Calculated properties

am-InGaZnO4, O atom (bonded to 3 In and 1 Ga; to 2 In and 1 Ga without the defect; 3.14 Å from the defect) at an O vacancy holding two H (charge 0; as one H on metal and a hydroxyl; the missing O was bonded to 3 In; nearest metals In at 2.0 Å, In at 2.1 Å, In at 2.3 Å, Zn at 3.0 Å and Zn at 3.2 Å) by HSE06 on r2SCAN geometries (remark: such values missed their lab check; a learned potential made the glass; it may ionize in a larger cell; includes a lasting rearrangement of the glass) => ¹⁷O quadrupole coupling constant (C_Q) -1.79 MHz